Computed values

cyclo[CCHCHCHCH] adsorbed on Si-terminated C54-TiSi2(111) precovered with 2.2 Ti(Cp) per nm², 1.82 nm² cell by RPBE//rev-vdW-DF2 (remark: the same calculation in rev-vdW-DF2 missed its lab check on clean surfaces) => formation energy (reference species: CH₄(g), H₂(g)) 8.09 eV
elemental tantalum (Im-3m), substitutional Re solute on the Ta site at a coherent (112) twin boundary, after sliding sideways from the ideal structure by r²SCAN => QTAIM charge of Re in the site adjacent to the fault plane -1.51 e, d_min(Re–X) at the site nearest the fault plane, X = any neighboring atom 2.734 Å, Bader charge of Re far from the fault -1.56 e, shortest bond length of Re in the bulk-like region away from the fault 2.789 Å, defect relaxation volume away from the fault, in the bulk-like region -4.2 Å^3
(0001) surface of β-Si₃N₄ terminated by OH (6.0 nm⁻²) and NH (6.0 nm⁻²), etch step (*N)2(*NH)SiF + H2O(g) → (*N)(*NH)SiF(OH) + *NH (H2O breaking the Si-N back bond (to *N)), 1.50 nm² cell by r2SCAN+rVV10 (remark: the saddle covers only a later part of the step; the saddle may be that of another motion; the surface is metastable, as it has a lower form; charges from the smooth valence density) => Bader charge on the reacting Si in the TS 3.16 e, Bader charge on the reacting N in the TS -2.01 e, Bader charge on the reacting O in the TS -1.41 e, Bader charge on the reacting H in the TS 0.48 e
interstitial H near the interface of SiO2 on Si(111), 2.0 Å into the amorphous SiO2 from interface 2, bonded to 1 O at charge +1, bonded to 1 H at charge -1, Fermi level at the VBM of Si, against H2 molecules by r²SCAN (remark: one site in one model; not checked against measurements) => formation energy of the defect with charge q = +1 0.78 eV
SiO₂(101) (α-cristobalite, 4.9 NH₂/nm²), reaction N-H* + SiH3(NiPr2) → N-SiH3* + HNiPr2 (first ligand exchange), 1.63 nm² cell by RPBE//r2SCAN+rVV10 (remark: r2SCAN+rVV10 missed its lab check on barriers; the surface is metastable, as it has a lower form) => reaction barrier with respect to the adsorbed initial state 1.27 eV, E_TS relative to the separated reactants 1.76 eV, E(TS) − E(adsorbed products) 1.44 eV, overall energy barrier including desorption (largest rise from any state to a subsequent one) 1.76 eV
Mo(110) + 7.2 Br/nm² (adsorbed on the bare surface), reaction 1/2 Br2(g) → Br(surface), 0.84 nm² cell by rev-vdW-DF2//r2SCAN+rVV10 (remark: r2SCAN+rVV10 missed its lab check) => integral reaction energy at this coverage, averaged from zero coverage -2.63 eV, interval-averaged reaction energy (coverage from 4.8/nm² to the current coverage) -2.24 eV
the aqueous equilibrium [NbOF4(H2O)]⁻ ⇌ [NbOF4(OH)]²⁻ + H⁺ by ωB97M-V/SMD//B3LYP-D4 with no outer waters and a literature proton hydration energy (remark: this method missed its lab check; the method's mean absolute error on like measurements is 4.1 log units) => ionisation constant pKa at 25 °C 9.0, standard reaction free energy ΔG° at 25 °C 51.3 kJ/mol
hcp Ru Σ13 (31-40)[0001] symmetric tilt grain boundary containing B, one solute atom per 0.83 nm² by GGA-PBEsol (remark: the same calculation in r2SCAN missed its lab check) => E_seg,min (from a bulk Ru interstitial site, negative if bound) -1.96 eV
pristine (001) facet of monoclinic-phase WO₃, ordered monolayer of the carboxylic acid C19H38O2 (R-COOH → RCOO* + H*, R = octadecyl, H* on a surface anion), 1.84 molecules per nm², 1 per cell by r2SCAN+rVV10 on rev-vdW-DF2 geometries (remark: this kind of calculation missed its lab check; such changes were mostly too negative; protons moved, so the layer isn't quite the equation's product) => work function shift ΔΦ on coating (vacuum-level step, excluding band bending) -1.31 eV
B19 CdAu (Pmma), (011) top surface, current in that plane and perpendicular to [100], single crystal with fully diffuse surfaces by r2SCAN + a Boltzmann size-effect model (remark: not checked against measurements; its bulk resistivity comes from a calculation that missed its lab check) => resistivity of a 5 nm wide square wire at 295 K 25.2 μΩ-cm, resistivity of a 10 nm wide square wire at 295 K 16.8 μΩ-cm, resistivity of a 20 nm wide square wire at 295 K 12.4 μΩ-cm
a-InGaZnO₄ (low density, 5.53 g/cc), O atom (neighbours Ga at 1.88 Å (which has 4 O), Zn at 1.91 Å (5 O), In at 2.06 Å (5 O); 2.45 Å from the defect) at an O vacancy holding one H (charge -1; as H on metal; the missing O was bonded to 1 In, 1 Ga and 2 Zn; nearest metals Zn at 1.9 Å, Ga at 1.9 Å, In at 2.3 Å, Zn at 2.4 Å and Ga at 3.5 Å) by HSE06 ΔSCF on r2SCAN geometries (remark: not checked against measurements; a learned potential made the glass; it may ionize in a larger cell; metals trap two of the electrons, and in HSE06 such forms are almost never as stable as charge +1; without the cell's charged background, about 0.2 eV higher per unit of positive charge) => O 1s chemical shift in binding energy, referenced to the average of all O sites in the defect-free film -0.50 eV
gaseous Y(vinyl)2, name: divinylyttrium by ωB97M-V//ωB97X-D3(BJ) (remark: not checked against measurements) => IE_ad 5.26 eV
elemental silicon, Se(Si) defect, charge +1, spin 1/2, about Td symmetry, nucleus: Si with 4 Si at 2.34 to 2.36 Å, 2.34 Å from the atom with the most spin, mean of 12 alike by DD-PBE0 on HSE06 geometries => atomic spin population (Voronoi partitioning) 0.008 electrons
O_i defect in amorphous In-Ga-Zn oxide, cation ratio In:Ga:Zn = 4:2:3, at a site where it rests at charge 0 as a peroxide ion, with O bonded to In at 2.12 Å, In at 2.20 Å, In at 2.55 Å, and O bonded to Zn at 1.94 Å, In at 2.18 Å, Ga at 2.23 Å by DD-PBE0 (remark: a learned potential made the glass; not checked against measurements, and a related check on crystals missed; a single hole may be bound too weakly; one site in one model; includes a lasting rearrangement of the glass) => charge-state transition level (0/1-) under the CBM 0.74 eV, charge-state transition level (1-/2-) under the CBM 1.64 eV, charge-state transition level (0/1-) referenced to the VBM 2.48 eV, charge-state transition level (1-/2-) referenced to the VBM 1.58 eV
cubic-derived (Fm-3m) ZrO₂ (110) film with 7 layers of metal ions and vacuum on both sides, bare, held to its symmetry by r2SCAN+rVV10 (remark: not checked against measurements; keeps its phase only while its symmetry is held; the k-mesh can miss a band edge) => E_ea relative to the bulk conduction-band edge (mean of both sides) 1.75 eV
CH2CHCHC adsorbed on Pt(111) by r2SCAN+rVV10//rev-vdW-DF2 (remark: the same calculation in rev-vdW-DF2 missed its lab check) => formation energy (reference species: CH₄(g), H₂(g)) 3.54 eV
Cl-terminated Ge(001)-(2×1) except at the reaction site, reaction Si2H6(g) → Si2H5* + H* (dissociative adsorption) at the two atoms of one dimer (bare Ge and bare Ge), 2.56 nm² cell by transition-state theory on HSE06-D3(BJ)//r2SCAN+rVV10 with a ωB97M-V cluster correction (remark: r2SCAN+rVV10 missed its lab check on barriers) => log₁₀ of the rate of crossing the barrier from the gas, per free site, in s⁻¹, at p = 1 Torr and T = 300 °C 1.7, log₁₀ of the rate of crossing the barrier from the gas, per free site, in s⁻¹, at p = 1 Torr and T = 400 °C 1.7, log₁₀ of the rate of crossing the barrier from the gas, per free site, in s⁻¹, at p = 1 Torr and T = 500 °C 1.7, log10(k/s⁻¹) from the adsorbed state at 300 °C 4.6, log10(k/s⁻¹) from the adsorbed state at 400 °C 5.9, log10(k/s⁻¹) from the adsorbed state at 500 °C 6.8
aqueous conversion of [Pb(C3H4N2)(H2O)4]²⁺ (roughly square pyramidal, singlet, ligand bound by 1 ring N, protonated at ring N) to [Pb(C3H4N2)(H2O)3]²⁺ (seesaw, singlet, ligand bound by 1 ring N, protonated at ring N), balanced by liquid water; ligand, in any protonation state: pyrazole by LC-ωPBE-D3(BJ)/SMD//B3LYP-D4 with no outer waters (remark: not checked against measurements) => standard Gibbs energy difference (products − reactants) at 25 °C -10.3 kJ/mol
H loss from adsorbed (CH₃)₃CNH₂ to give (CH₃)₃CNH* and H* on β-Mo₂N(001) with Mo/N termination by rev-vdW-DF2 => N-H bond length in the transition state (breaking bond) 1.48 Å, magnitude of the imaginary vibrational wavenumber at the saddle point, slab kept rigid 1334 cm⁻¹, q_Bader(ads) at the TS -0.40 e, ΔE_ZPE‡ for the forward reaction -0.23 eV
WOI₄* → WOI₃* + I* on W(110) by rev-vdW-DF2 (remark: this method missed its lab check; a reactant or product has no intact minimum) => transition-state energy referenced to the vapor-phase reactant -7.06 eV
the second transition state in the aqueous cleavage of the Si-N bond of Si(NH2)3-N(CH3)SiH3 (a cluster model of SiCN) by F⁻, 3 further explicit waters, etchant at 1 mol/L, associative path; at this point: H transfer by ωB97M-V/SMD//B3LYP-D4 => Wiberg index of the scissile Si–N bond to the leaving group 0.46, IAO charge on the central Si atom 1.73 e, IAO charge q(N) of the leaving atom -0.88 e
gas-phase dissociation Co(allyl)(CO)⁺ → Co(CO) + allyl⁺ by ωB97M-V//ωB97X-D3(BJ) (remark: not checked against measurements; spin-contaminated) => 0 K dissociation energy 3.88 eV
heavily doped GaAs (F-43m) with 3.12% substitution of Ga by Mg ([Mg] = 6.9×10²⁰ cm⁻³), periodic array of neutral dopants, at the undoped r2SCAN lattice, no spin-orbit coupling by r²SCAN (remark: not checked against measurements) => E_V − E_F (undoped host with the same number of holes in jellium) 0.224 eV
titanium(III) nitride (Fm-3m), under a constant hydrostatic tension of 2 GPa, in shear on (110) along [1-10], other stresses relaxed, stress and strain counted from the hydrostatic state by GGA-PBEsol => true (Cauchy) shear stress when sheared by 1.4% 3.59 GPa, true (Cauchy) shear stress when sheared by 3.5% 8.72 GPa, true (Cauchy) shear stress when sheared by 7% 16.6 GPa, true (Cauchy) shear stress when sheared by 10.5% 23.6 GPa